We ran r²SCAN+rVV10 on CsLiBeCl4 [P21/m] and found that its ΔHf is -2.05 eV per atom.

We ran r²SCAN shifted to the HSE06 gap + SOC on Rb2PbI2F2 [I4/mmm] and found that its refractive index for 589 nm light polarised normal to the c axis is 1.87 and its refractive index nc at 589 nm is 2.34.

When the zirconium manganese silicide ZrMn₄Si₂ [P4₂/mnm] is calculated with r²SCAN, the reflectance at 450 nm is 50 %, the reflectance at 550 nm is 51 %, the reflectance at 633 nm is 52 % and the reflectance at 650 nm is 53 %.

We ran r²SCAN on intermetallic Y₂NbPd₉ [P4/mmm] and found that its imaginary part of the interband dielectric function at 3 eV is 26 and its imaginary part of the interband dielectric function at 5 eV is 8.8.